Task: estimate the r2SCAN+rVV10 result for monoclinic InPbSe2Br in P2_1/m, monoclinic.
Answer: mean atomic volume 30.5 Å^3/atom

Task: estimate the DFT (r2SCAN) result for cubic Ni-Cu compound NiCu3 in Pm-3m, cubic.
Answer: absorption cross section per unit volume of a small sphere in water from 400 to 700 nm 18 μm²/μm³ and absorption cross section per unit volume of a small sphere in water from 700 to 1350 nm 4.7 μm²/μm³